{"compound": "EuAg2Zn2", "space_group": "I4/mmm", "method": "SevenNet-l3i5 (machine-learned potential)", "Hill-averaged shear modulus GH [GPa]": 12.91, "polycrystalline Young's modulus (Hill) [GPa]": 35.98, "elastic tensor component C11 [GPa]": 61.40, "elastic tensor component C12 [GPa]": 48.91, "elastic tensor component C13 [GPa]": 54.20, "elastic tensor component C33 [GPa]": 79.78}
{"compound": "Hf2ZrCN2", "space_group": "I4mm", "method": "PET-OMat-S (machine-learned potential)", "Hill-averaged shear modulus GH [GPa]": 154.8, "polycrystalline Young's modulus (Hill) [GPa]": 382.6, "elastic tensor component C11 [GPa]": 441.6, "elastic tensor component C12 [GPa]": 174.1, "elastic tensor component C13 [GPa]": 112.8, "elastic tensor component C33 [GPa]": 488.6}
{"compound": "Mn2Bi", "space_group": "P4/nmm", "method": "hybrid DFT (HSE06)", "remark": "not the ground state; doubtful", "Hill-averaged shear modulus GH [GPa]": 22.46, "polycrystalline Young's modulus (Hill) [GPa]": 59.00, "elastic tensor component C11 [GPa]": 84.07, "elastic tensor component C12 [GPa]": 34.45, "elastic tensor component C13 [GPa]": 35.12, "elastic tensor component C33 [GPa]": 98.09}
{"compound": "SrCuP", "space_group": "P-6m2", "method": "PET-OMAD-S (machine-learned potential)", "Hill-averaged shear modulus GH [GPa]": 48.60, "polycrystalline Young's modulus (Hill) [GPa]": 117.7, "elastic tensor component C11 [GPa]": 166.1, "elastic tensor component C12 [GPa]": 49.20, "elastic tensor component C13 [GPa]": 17.31, "elastic tensor component C33 [GPa]": 125.4}
{"compound": "ScZnPO", "space_group": "P4/nmm", "method": "PET-OMAD-S (machine-learned potential)", "Hill-averaged shear modulus GH [GPa]": 28.08, "polycrystalline Young's modulus (Hill) [GPa]": 76.35, "elastic tensor component C11 [GPa]": 214.4, "elastic tensor component C12 [GPa]": 56.63, "elastic tensor component C13 [GPa]": 38.20, "elastic tensor component C33 [GPa]": 140.6}
{"compound": "Ta4VN5", "space_group": "P-6m2", "method": "SevenNet-l3i5 (machine-learned potential)", "Hill-averaged shear modulus GH [GPa]": 95.22, "polycrystalline Young's modulus (Hill) [GPa]": 261.0, "elastic tensor component C11 [GPa]": 536.2, "elastic tensor component C12 [GPa]": 263.1, "elastic tensor component C13 [GPa]": 171.9, "elastic tensor component C33 [GPa]": 744.1}
{"compound": "Pd3Cu", "space_group": "Pmmm", "method": "PET-OMAD-S (machine-learned potential)", "Hill-averaged shear modulus GH [GPa]": 47.22, "polycrystalline Young's modulus (Hill) [GPa]": 130.2, "VRH Poisson's ratio": 0.379, "longitudinal sound velocity vl (polycrystalline) [km s⁻¹]": 4.594, "transverse sound velocity vt of the polycrystalline aggregate [km s⁻¹]": 2.028, "ΘD (elastic) [K]": 283.9}
{"compound": "AgZr6Al", "space_group": "P4/mmm", "method": "PET-OMat-S (machine-learned potential)", "Hill-averaged shear modulus GH [GPa]": 40.00, "polycrystalline Young's modulus (Hill) [GPa]": 104.6, "elastic tensor component C11 [GPa]": 127.9, "elastic tensor component C12 [GPa]": 72.36, "elastic tensor component C13 [GPa]": 70.46, "elastic tensor component C33 [GPa]": 131.7}